## clean (100)-oriented TiN surface, reaction [C5H7O2]* + Mo(cht)(CO)3 → [C5H7O2]Mo(cht)(CO)2* + CO (Mo(cht)(CO)3 = tricarbonyl(cycloheptatriene)molybdenum) at a full inhibitor layer of acetylacetone (enol) (bound by Hacac → C5H7O2* + ½ H2; 3.4 per nm²), less one molecule per cell,, lateral cell area: 1.78 nm²
optB88-vdW//r2SCAN+rVV10 results
remark: not checked against measurements; a spectator ligand has slipped on or left its metal
transition-state energy (relative to the separated reactants): 1.01 eV
activation barrier (from the adsorbed state): 1.69 eV
reaction energy (from the separated reactants to the adsorbed products): 0.41 eV
reaction energy (from the separated reactants to the separated products): 1.22 eV